Simulation summary

InGaZnO4 in a low-density amorphous state at 5.53 g/cm³, Zn atom (bonded to 4 O; 3.47 Å from the defect) at an O vacancy holding one H (charge +1; as H on metal; the missing O was bonded to 3 Ga and 1 Zn; nearest metals Ga at 2.1 Å, Zn at 2.2 Å, Ga at 2.4 Å, Ga at 2.5 Å and Ga at 3.1 Å) by r²SCAN (remark: not checked against measurements; a learned potential made the glass; the structure isn't a minimum in HSE06; without the cell's charged background, about 0.2 eV higher per unit of positive charge; with the core hole its sign may differ) -> initial-state Zn 1s core-level shift (CLS) from the mean Zn binding energy in the defect-free film 0.44 eV, Zn 1s binding energy shift in the initial-state approximation, relative to the same atom without the defect 0.27 eV
amorphous In-Zn oxide (In:Zn = 1:3), Zn atom (bonded to 4 O; 2.36 Å from the defect) at interstitial H (charge +1; as a hydroxyl; nearest metals Zn at 2.3 Å, Zn at 2.4 Å, Zn at 2.4 Å, Zn at 2.6 Å and Zn at 2.6 Å) by r²SCAN (remark: not checked against measurements; a learned potential made the glass; without the cell's charged background, about 0.2 eV higher per unit of positive charge; with the core hole its sign may differ) -> initial-state Zn 1s core-level shift (CLS) from the mean Zn binding energy in the defect-free film 0.02 eV, Zn 1s binding energy shift in the initial-state approximation, relative to the same atom without the defect 0.17 eV
non-crystalline In–Ga–Zn oxide with [In]:[Ga]:[Zn] = 1:1:4, Zn atom (bonded to 5 O; 3.84 Å from the defect) at an O vacancy (charge +2; the missing O was bonded to 1 Ga and 3 Zn; nearest metals Zn at 1.8 Å, Zn at 2.3 Å, Zn at 2.3 Å, Ga at 2.3 Å and Ga at 3.2 Å) by r²SCAN (remark: not checked against measurements; a learned potential made the glass; includes a lasting rearrangement of the glass; without the cell's charged background, about 0.2 eV higher per unit of positive charge; with the core hole its sign may differ) -> initial-state Zn 1s core-level shift (CLS) from the mean Zn binding energy in the defect-free film -0.37 eV, Zn 1s binding energy shift in the initial-state approximation, relative to the same atom without the defect -0.54 eV
amorphous ternary oxide containing gallium and zinc in a mole ratio of 1 to 2, Zn atom (bonded to 4 O; 2.87 Å from the defect) at an O vacancy holding one H (charge +1; as H on metal; the missing O was bonded to 2 Ga and 1 Zn; nearest metals Ga at 1.7 Å, Zn at 2.9 Å, Ga at 3.0 Å, Zn at 3.4 Å and Zn at 3.4 Å) by r²SCAN (remark: not checked against measurements; a learned potential made the glass; without the cell's charged background, about 0.2 eV higher per unit of positive charge; with the core hole its sign may differ) -> initial-state Zn 1s core-level shift (CLS) from the mean Zn binding energy in the defect-free film -0.16 eV, Zn 1s binding energy shift in the initial-state approximation, relative to the same atom without the defect -0.26 eV
non-crystalline In–Ga–Zn oxide with [In]:[Ga]:[Zn] = 1:3:6, Zn atom (bonded to 4 O; 3.95 Å from the defect) at interstitial H (charge -1; as a hydroxyl; nearest metals Ga at 2.4 Å, Zn at 2.6 Å, In at 2.7 Å, In at 2.7 Å and Zn at 3.0 Å) by r²SCAN (remark: not checked against measurements; a learned potential made the glass; metals trap two of the electrons, and in HSE06 such forms are almost never as stable as charge +1; without the cell's charged background, about 0.2 eV higher per unit of positive charge; with the core hole its sign may differ) -> initial-state Zn 1s core-level shift (CLS) from the mean Zn binding energy in the defect-free film -0.59 eV, Zn 1s binding energy shift in the initial-state approximation, relative to the same atom without the defect 0.14 eV
non-crystalline In–Ga–Zn oxide with [In]:[Ga]:[Zn] = 4:2:3, Zn atom (bonded to 4 O; to 5 O without the defect; 2.43 Å from the defect) at an O vacancy holding one H (charge +1; as H on metal; the missing O was bonded to 3 In and 1 Zn; nearest metals In at 2.1 Å, In at 2.3 Å, Zn at 2.4 Å, In at 2.7 Å and Zn at 3.1 Å) by r²SCAN (remark: not checked against measurements; a learned potential made the glass; without the cell's charged background, about 0.2 eV higher per unit of positive charge; with the core hole its sign may differ) -> initial-state Zn 1s core-level shift (CLS) from the mean Zn binding energy in the defect-free film 0.54 eV, Zn 1s binding energy shift in the initial-state approximation, relative to the same atom without the defect 0.64 eV
amorphous In-Ga-Zn oxide (In:Ga:Zn = 1:1:2), Zn atom (bonded to 4 O; 3.02 Å from the defect) at an O vacancy holding one H (charge +1; as H on metal; the missing O was bonded to 2 In and 2 Zn; nearest metals Zn at 1.9 Å, In at 2.1 Å, In at 2.5 Å, Zn at 3.0 Å and Ga at 3.4 Å) by r²SCAN (remark: not checked against measurements; a learned potential made the glass; without the cell's charged background, about 0.2 eV higher per unit of positive charge; with the core hole its sign may differ) -> initial-state Zn 1s core-level shift (CLS) from the mean Zn binding energy in the defect-free film 0.27 eV, Zn 1s binding energy shift in the initial-state approximation, relative to the same atom without the defect 0.23 eV
amorphous ternary oxide containing indium and zinc in a mole ratio of 1 to 5, Zn atom (bonded to 4 O; 2.50 Å from the defect) at an O vacancy holding two H (charge +2; as one H on metal and a hydroxyl; the missing O was bonded to 1 In and 3 Zn; nearest metals Zn at 1.9 Å, Zn at 2.2 Å, In at 2.3 Å, Zn at 2.8 Å and Zn at 3.1 Å) by r²SCAN (remark: not checked against measurements; a learned potential made the glass; without the cell's charged background, about 0.2 eV higher per unit of positive charge; with the core hole its sign may differ) -> initial-state Zn 1s core-level shift (CLS) from the mean Zn binding energy in the defect-free film 0.59 eV, Zn 1s binding energy shift in the initial-state approximation, relative to the same atom without the defect 0.27 eV
non-crystalline In–Ga–Zn oxide with [In]:[Ga]:[Zn] = 3:1:1, Zn atom (bonded to 3 O; to 4 O without the defect; 1.99 Å from the defect) at an O vacancy holding one H (charge -1; as H on metal; the missing O was bonded to 2 In and 1 Zn; nearest metals Ga at 1.1 Å, Zn at 1.8 Å, Zn at 2.0 Å, In at 3.3 Å and Zn at 3.4 Å) by r²SCAN (remark: not checked against measurements; a learned potential made the glass; it may ionize in a larger cell; metals trap two of the electrons, and in HSE06 such forms are almost never as stable as charge +1; without the cell's charged background, about 0.2 eV higher per unit of positive charge; with the core hole its sign may differ) -> initial-state Zn 1s core-level shift (CLS) from the mean Zn binding energy in the defect-free film 0.73 eV, Zn 1s binding energy shift in the initial-state approximation, relative to the same atom without the defect 0.82 eV
amorphous In-Ga-Zn oxide (In:Ga:Zn = 2:1:3), Zn atom (bonded to 5 O; 2.99 Å from the defect) at interstitial H (charge -1; as H on metal; nearest metals Zn at 1.6 Å, Zn at 1.9 Å, Zn at 2.1 Å, Zn at 2.3 Å and Zn at 3.0 Å) by r²SCAN (remark: not checked against measurements; a learned potential made the glass; usually not the lowest form at this charge; without the cell's charged background, about 0.2 eV higher per unit of positive charge; with the core hole its sign may differ) -> initial-state Zn 1s core-level shift (CLS) from the mean Zn binding energy in the defect-free film -0.29 eV, Zn 1s binding energy shift in the initial-state approximation, relative to the same atom without the defect -0.04 eV
amorphous ternary oxide containing indium and zinc in a mole ratio of 2 to 1, Zn atom (bonded to 4 O; 2.94 Å from the defect) at an O vacancy holding one H (charge -1; as H on metal; the missing O was bonded to 3 In and 1 Zn; nearest metals Zn at 1.8 Å, In at 1.8 Å, In at 2.2 Å, Zn at 2.9 Å and In at 3.2 Å) by r²SCAN (remark: not checked against measurements; a learned potential made the glass; it may ionize in a larger cell; metals trap two of the electrons, and in HSE06 such forms are almost never as stable as charge +1; without the cell's charged background, about 0.2 eV higher per unit of positive charge; with the core hole its sign may differ) -> initial-state Zn 1s core-level shift (CLS) from the mean Zn binding energy in the defect-free film -0.61 eV, Zn 1s binding energy shift in the initial-state approximation, relative to the same atom without the defect -0.47 eV
amorphous In-Zn oxide (In:Zn = 1:1), Zn atom (bonded to 5 O; 3.64 Å from the defect) at an O vacancy (charge 0; the missing O was bonded to 3 In and 1 Zn; nearest metals In at 2.0 Å, In at 2.4 Å, Zn at 2.6 Å, In at 2.8 Å and Zn at 3.4 Å) by r²SCAN (remark: not checked against measurements; a learned potential made the glass; with the core hole its sign may differ) -> initial-state Zn 1s core-level shift (CLS) from the mean Zn binding energy in the defect-free film 0.01 eV, Zn 1s binding energy shift in the initial-state approximation, relative to the same atom without the defect 0.18 eV
amorphous In-Zn oxide (In:Zn = 5:1), Zn atom (neighbours O at 1.84, 1.88 and 1.97 Å; nearest metal In at 3.20 Å; 3.71 Å from the defect) at interstitial H (charge +1; as a hydroxyl; nearest metals In at 2.4 Å, In at 2.5 Å, In at 2.6 Å, In at 2.8 Å and In at 3.3 Å) by r²SCAN (remark: not checked against measurements; a learned potential made the glass; without the cell's charged background, about 0.2 eV higher per unit of positive charge; with the core hole its sign may differ) -> initial-state Zn 1s core-level shift (CLS) from the mean Zn binding energy in the defect-free film 0.31 eV, Zn 1s binding energy shift in the initial-state approximation, relative to the same atom without the defect 0.64 eV
amorphous In-Ga-Zn oxide (In:Ga:Zn = 5:1:6), Zn atom (bonded to 4 O; to 5 O without the defect; 2.93 Å from the defect) at an O vacancy (charge 0; the missing O was bonded to 1 In and 3 Zn; nearest metals In at 1.5 Å, Zn at 1.5 Å, Zn at 2.4 Å, Zn at 2.9 Å and In at 3.5 Å) by r²SCAN (remark: not checked against measurements; a learned potential made the glass; it may ionize in a larger cell; with the core hole its sign may differ) -> initial-state Zn 1s core-level shift (CLS) from the mean Zn binding energy in the defect-free film 0.39 eV, Zn 1s binding energy shift in the initial-state approximation, relative to the same atom without the defect 0.69 eV
amorphous In-Ga-Zn oxide (In:Ga:Zn = 1:3:2), Zn atom (neighbours O at 1.94, 1.95 and 2.14 Å; H at 1.67 Å; nearest metal Ga at 3.02 Å; 1.67 Å from the defect) at an O vacancy holding one H (charge +1; as H on metal; the missing O was bonded to 1 In, 1 Ga and 2 Zn; nearest metals Ga at 1.8 Å, Zn at 1.9 Å, In at 2.4 Å, Zn at 2.6 Å and Ga at 3.6 Å) by r²SCAN (remark: not checked against measurements; a learned potential made the glass; without the cell's charged background, about 0.2 eV higher per unit of positive charge; with the core hole its sign may differ) -> initial-state Zn 1s core-level shift (CLS) from the mean Zn binding energy in the defect-free film 0.70 eV, Zn 1s binding energy shift in the initial-state approximation, relative to the same atom without the defect 0.41 eV
non-crystalline In–Ga–Zn oxide with [In]:[Ga]:[Zn] = 3:1:2, Zn atom (bonded to 4 O; 3.95 Å from the defect) at an O vacancy holding one H (charge +1; as H on metal; the missing O was bonded to 1 In, 1 Ga and 2 Zn; nearest metals Zn at 2.0 Å, Zn at 2.0 Å, In at 2.5 Å, Ga at 2.9 Å and Ga at 3.2 Å) by r²SCAN (remark: not checked against measurements; a learned potential made the glass; without the cell's charged background, about 0.2 eV higher per unit of positive charge; with the core hole its sign may differ) -> initial-state Zn 1s core-level shift (CLS) from the mean Zn binding energy in the defect-free film 0.18 eV, Zn 1s binding energy shift in the initial-state approximation, relative to the same atom without the defect 0.03 eV